Calculated properties

[GGA-PBEsol] avogadrite (KBF4) [Pnma], (010) surface, thickness t = 8.2 Å: electron affinity = 1.4 eV
[HSE06+D3(BJ)] GeBiTe3 [P-31m], sheet, 3 layers: electron affinity = 4.2 eV
[HSE06+D3] rhombohedral Sr2SeBr2 [R-3m], freestanding sheet, 1L: electron affinity = 2.9 eV
[r²SCAN+D3(BJ)-ATM] monoclinic Hf3S2SeTe3 [Cm], freestanding sheet, 1L: electron affinity = 4.8 eV
[optB86b-vdW] W2Mo3S9Se, sheet (remark: doubtful): electron affinity = 4.1 eV
[GGA-PBEsol] (110)-oriented monoclinic ordered GeS0.5Te0.5 surface [P2_1/m], thickness t = 9.9 Å: electron affinity = 4.3 eV
[r2SCAN meta-GGA] (100)-oriented tetragonal ordered CuIn0.5Al0.5S2 surface [I-42m], thickness t = 8.1 Å: electron affinity = 4.2 eV
[HSE06 hybrid DFT] (101)-oriented tetragonal BaAlGeF surface [P4/nmm], thickness t = 3.9 Å: electron affinity = 2.3 eV
[BEEF-vdW] (010)-oriented orthorhombic MgHg2Se3 surface [Imm2], thickness t = 12.9 Å: electron affinity = 5.1 eV
[r²SCAN+rVV10] (010)-oriented monoclinic PbSnSTe surface [Cm], thickness t = 4.3 Å: electron affinity = 3.4 eV
[r²SCAN+D4] (11-20)-oriented rhombohedral ordered Cd0.8Zn0.2S0.8Se0.2 surface [R3m], thickness t = 4.1 Å: electron affinity = 3.7 eV
[HSE03] (010)-oriented monoclinic GdNbO4 surface [P2/c], thickness t = 10.9 Å: electron affinity = 3.4 eV
[MS-PBEl] Cs2AsF5 [I4mm], (100) surface, 16.5 Å film: electron affinity = 1.1 eV
[DFT-LDA] (100)-oriented orthorhombic ordered Mg0.5Cd0.5S surface [Pna2_1], thickness t = 3.5 Å: electron affinity = 3.7 eV
[DFT-LDA] SrB2C2, thin (100)-oriented layer, thickness ≈ 8 Å, indexed as {110} in the underlying tetragonal cell: electron affinity = 3.8 eV
[GGA-PBEsol] (100)-oriented tetragonal TiSiO4 surface [P-42_1m], thickness t = 4.4 Å: electron affinity = 4.8 eV
[HSE06@PBE] (010)-oriented monoclinic ordered In0.25Ga0.25Al0.5P0.5Sb0.5 surface [Cm], thickness t = 6.2 Å: electron affinity = 4.2 eV
[TASK] CsHSe, thin (100)-oriented layer, around 10 Å in thickness, indices relative to the ordered structure's axes, outermost Cs exchanged for Na: electron affinity = 0.3 eV
[r²SCAN+D3(BJ)-ATM] Rb2SrSn2Se4 [C2/m], (010) surface, 8.4 Å film: electron affinity = 2.6 eV
[DFT-LDA] rhombohedral CdCl2 [R-3m], freestanding sheet, N = 5 layers: electron affinity = 4.8 eV
[BEEF-vdW] (001)-oriented tetragonal K2TlVSe4 surface [I-42m], thickness t = 19.1 Å: electron affinity = 4.6 eV
[HISS] (100)-oriented tetragonal ScAsS surface [P4/nmm], thickness t = 7.3 Å: electron affinity = 4.1 eV
[GGA-PBEsol] MgZn2P2 [P-3m1], (11-20) surface, 7.8 Å film: electron affinity = 3.7 eV
[HSEsol] (100)-oriented tetragonal ordered MgS0.2Te0.8 surface [I-4m2], thickness t = 6.7 Å (remark: doubtful: the cells may differ in a second way, such as a distortion that only some of them made, so their differences needn't come from the stated change): electron affinity = 3.2 eV